Computed values

- amorphous InGaZnO4 of low density (4.75 g/cm³), O atom (bonded to 2 Ga and 1 Zn; 2.74 Å from the defect) at interstitial H (charge -1; as a hydroxyl; nearest metals Zn at 2.5 Å, In at 2.8 Å, Ga at 2.9 Å, In at 2.9 Å and Ga at 3.5 Å): LAK on r2SCAN geometries (remark: such values missed their lab check; a learned potential made the glass; it may ionize in a larger cell; metals trap two of the electrons, and in HSE06 such forms are almost never as stable as charge +1; includes a lasting rearrangement of the glass) quadrupole coupling C_Q of ¹⁷O 5.02 MHz